Calculated properties

| crystal | symmetry | theory | energy at which optical absorption first reaches 10 per micrometre [eV] | reflectance at 589 nm [%] | refractive index at 589 nm | k (589 nm) | refractive index at 193 nm | k (193 nm) |
|---|---|---|---|---|---|---|---|---|
| monoclinic lanthanum(III) tungstate | #15 | HSE06 | 5.529 | 11.40 | 2.020 | 0.000 | 2.736 | 0.878 |
| monoclinic Mg₃SnSTeSe₂ | #8 | optB86b-vdW | 1.877 | 41.14 | 4.236 | 1.171 | 1.817 | 2.216 |